At the r2SCAN level, GaSc<sub>3</sub>O<sub>6</sub> (No. 148) shows a bandgap pressure coefficient α<sub>P</sub> of 19.2 meV/GPa, a calculated volume deformation potential of the band gap a<sub>V</sub> of -3.64 eV, a calculated volume deformation potential of the minimum direct band gap of -3.66 eV and a bulk modulus of 190 GPa.

At the r2SCAN level, Rh<sub>2</sub>EuSi<sub>2</sub> (No. 139) shows a bulk modulus K of 123 GPa.

According to r2SCAN, Sn<sub>2</sub>Au<sub>3</sub>Ge<sub>2</sub> (No. 12) has a ρ × λ (worst axis) of 18.0 ×10⁻¹⁶ Ω m².

According to r²SCAN+U, MnCu<sub>2</sub>O<sub>4</sub> (No. 43) has a convex hull distance ΔE<sub>hull</sub> of 210 meV per atom and a theoretical density of 5.26 g/cm³.

According to r2SCAN, Pt<sub>7</sub>La<sub>3</sub>Si<sub>4</sub> (No. 12) has a calculated energy band gap of 0.0 eV.

According to r²SCAN+rVV10, In<sub>2</sub>ScTlBr<sub>6</sub> (No. 148) has a convex hull distance ΔE<sub>hull</sub> of 39 meV per atom, a cohesive energy of 3.31 eV atom⁻¹, a theoretical density of 4.67 g/cm³ and a SOC-corrected formation energy of -1.214 eV atom⁻¹.

At the r2SCAN level, W<sub>2</sub>Zr<sub>2</sub>C<sub>3</sub> (No. 12) shows an average volume per atom of 13 Å^3/atom.

According to r2SCAN, paolovite (SnPd<sub>2</sub>) has a ΔH<sub>f</sub> of -0.5 eV atom⁻¹.

At the r²SCAN+U level, K2Fe2NpO6 (Cm) shows an n-type DOS effective mass of 29 m_e, an effective density of states for electrons at T = 300 K of 3.9e+21 per cm³, an energy distance to the next-lowest conduction band with the same spin orientation of 0.01 eV, a hole effective mass m<sub>p</sub>* of 46 m_e, a density of states effective mass of holes of 21 m_e and an effective valence band density of states (300 K) of 2.4e+21 per cm³.

According to r2SCAN, Y<sub>3</sub>P<sub>2</sub>Se (No. 164) has a reflectance at 450 nm of 28 %, a reflectance at 550 nm of 25 %, a reflectance at 633 nm of 18 % and a reflectance at 650 nm of 16 %.

At the r²SCAN+rVV10 level, BiIn<sub>2</sub> (No. 63) shows a mean Bader charge on indium atoms of 0.15 e and a mean Bader charge on bismuth atoms of -0.30 e.

At the r2SCAN level, SnCuTm (No. 194) shows a N_5d(E<sub>F</sub>) of Tm in states/(eV·Tm atom) of 0.53, a N_3d(E<sub>F</sub>) of Cu in states/(eV·Cu atom) of 0.088, a N_5s(E<sub>F</sub>) of Sn in states/(eV·Sn atom) of 0.009 and a N_5p(E<sub>F</sub>) of Sn in states/(eV·Sn atom) of 0.16.

According to r²SCAN+rVV10 shifted to the HSE06 gap, NaK<sub>2</sub>SbSe<sub>4</sub> (No. 121) has an ordinary refractive index at 589 nm of 2.42 and a c-axis refractive index at 589 nm of 2.52.

According to r2SCAN, GaAu<sub>6</sub>Sr<sub>2</sub>Si (No. 166) has a shear modulus of 21.3 GPa, a Young's modulus of elasticity of 58.8 GPa, a Poisson ratio (ν) of 0.38, a theoretical density of 10.6 g/cm³, a bulk modulus of 82.9 GPa and an elastic anisotropy (universal index) of 1.1.

According to r²SCAN+rVV10, C<sub>8</sub>H<sub>2</sub>I<sub>3</sub>NO<sub>4</sub>Pb (No. 144) has a calculated energy band gap of 2.5 eV.

At the r2SCAN level, Cu<sub>4</sub>Ca<sub>2</sub>AsP<sub>3</sub> (No. 115) shows a reflectance at 450 nm of 38 %, a reflectance at 550 nm of 31 %, a reflectance at 633 nm of 37 % and a reflectance at 650 nm of 41 %.

At the r2SCAN level, PtPdSr<sub>2</sub> (No. 123) shows a ρ × λ (worst axis) of 39.9 ×10⁻¹⁶ Ω m².

According to r²SCAN+U, CoLi<sub>4</sub>O<sub>4</sub> (No. 2) has a magnetic moment per atom of 0.0 Bohr magnetons per atom.

According to r2SCAN, In<sub>2</sub>Mg<sub>4</sub>Ba (No. 136) has an ε<sub>1</sub> at 633 nm of -12 and an imaginary permittivity ε″ at 633 nm of 22.

At the r2SCAN level, GaCuRh<sub>2</sub> (No. 123) shows a ΔH<sub>f</sub> of -0.4 eV atom⁻¹.

At the r²SCAN+U level, NbTi<sub>3</sub>O<sub>8</sub> (No. 36) shows a mean Bader charge on titanium atoms of 2.28 e, a mean Bader charge on niobium atoms of 2.86 e and a mean Bader charge on oxygen atoms of -1.21 e.

According to r²SCAN+rVV10, US4Cl (P-1) has a U-projected spin moment magnitude from a calculation with spin-orbit coupling of 1.11 μ_B.

According to r2SCAN, KCuCO<sub>3</sub>F (No. 26) has an n-type DOS effective mass of 9.5 m_e, an effective density of states for electrons at T = 300 K of 7.3e+20 per cm³, an energy distance to the next-lowest conduction band with the same spin orientation of 0.00 eV, a hole effective mass m<sub>p</sub>* of 2.0 m_e, a density of states effective mass of holes of 2.1 m_e and an effective valence band density of states (300 K) of 7.7e+19 per cm³.

According to r2SCAN, FeMnNbGe (No. 216) has a largest magnetic moment from the spin density integrated over an atomic sphere of 2.51 μ_B.